{"compound": "Mg2MnI6", "system": "neutral vacancy on the I sublattice in a sheet, vs. pure elements, 36 atoms/cell", "method": "DFT-HSE06", "remark": "doubtful: it includes the strain energy of another functional's geometry", "formation energy [eV]": 3.77}
{"compound": "Nb6InS8", "space_group": "P3", "system": "neutral S-on-Nb antisite (site 1 of 2), vs. pure elements, 30 atoms/cell", "method": "r2SCAN-L", "remark": "doubtful: it includes the strain energy of another functional's geometry", "formation energy [eV]": 3.26}
{"compound": "MgCdZnS3", "space_group": "Imm2", "method": "PET-OMat-S+D3(BJ) (machine-learned potential)", "G_Hill [GPa]": 21.30, "Hill-averaged Young's modulus [GPa]": 57.53, "Poisson's ratio νH in the Hill approximation": 0.350, "polycrystalline longitudinal sound velocity [km/s]": 4.984, "vt (polycrystal) [km/s]": 2.393, "Debye temperature derived from elastic moduli [K]": 285.1}
{"compound": "RuPt6Pd", "space_group": "P4/mmm", "system": "neutral vacancy on the Pt sublattice (next to 8 Pt and 4 Ru), vs. pure elements, 32 atoms/cell", "method": "DFT-HSE06", "remark": "doubtful: it includes the strain energy of another functional's geometry", "formation energy [eV]": 0.82}
{"compound": "HfSnS3Te", "space_group": "Cm", "system": "neutral vacancy on the S sublattice (site 6 of 6), vs. pure elements, 24 atoms/cell", "method": "r2SCAN+D3(BJ)", "formation energy [eV]": 4.80}
{"compound": "CoPt2", "space_group": "I41/amd", "system": "(001) surface, 11.4 Å film", "method": "DFT-PBEsol", "total magnetic moment per atom [Bohr magnetons per atom]": 0.88}
{"compound": "bismuth(III) bromide", "space_group": "P21/c", "system": "2D form, 2 layers thick", "method": "PBE0@PBE", "electron affinity [eV]": 3.66}
{"compound": "Mg4Y5Zn(110)", "space_group": "P4/mmm", "system": "film 10.3 angstroms in thickness", "method": "DFT-r2SCAN", "average nearest-neighbour interatomic distance [angstrom]": 3.179, "distance between the top and bottom atomic planes of the slab [angstrom]": 8.008, "shortest interatomic distance d_min [angstrom]": 3.006}